Calculated properties

crystal & space group & case & theory & remark & net magnetic moment μ [Bohr magnetons per atom] \\
\hline
ScVBr$_6$ & P-31m & +2% axial strain along [1-100] at fixed cross-section & rVV10 & - & 0.25 \\
Ba$_2$RuTaO$_6$ & P4/mmm & +3% biaxial strain in (001), no Poisson relaxation & DFT-PBEsol & - & 0.13 \\
VZrSe$_4$ & P-6m2 & at the lattice parameters of VReSe$_4$ & DFT (LDA) & - & 0.09 \\
Cd$_2$Mn$_2$Nb$_2$O$_9$ & P-3c1 & - & PBE+U & - & 0.00 \\
Co2PdNi & R-3m & -2% biaxial strain in the (0001) plane & DFT-PBEsol & - & 1.04 \\
SrCaVO$_4$ & I4mm & - & DFT-PBEsol & - & 0.12 \\
TaCo & Pm-3m & - & PW91 & not the ground state & 0.79 \\
Ba$_2$FeTaO$_6$ & P4/mmm & - & DFT-HSE06 & - & 0.50 \\
FeO & Fm-3m & +4.5% uniaxial strain along [111], other dimensions held & DFT-PBE & - & 2.00 \\
PrOCl & P4/nmm & +3% biaxial strain in the (001) plane & DFT (LDA) & - & 0.67 \\
Ba$_2$NiWO$_6$ & Fm-3m & - & revPBE & - & 0.20 \\
Fe2CoNi & Fm-3m & - & rVV10 & - & 1.92 \\
RuFeP$_6$O$_{18}$ & P-1 & - & DFT-r2SCAN & - & 0.15 \\
DyNbS$_4$ & I-4m2 & 2 GPa & DFT-PBEsol & - & 0.84 \\
rutile VO$_2$ & - & - & DFT (LDA) & - & 0.29 \\
MnZn$_4$ & Im-3m & -1% uniaxial deformation along [001] & DFT-PBEsol & not the ground state & 0.00 \\